First-principles data

At the PBEsol level, the Pd-Ag-Sn compound Pd$_{2}$AgSn [#123] (fixed Pd$_{2}$CuSn cell) shows a bulk modulus of 233 GPa.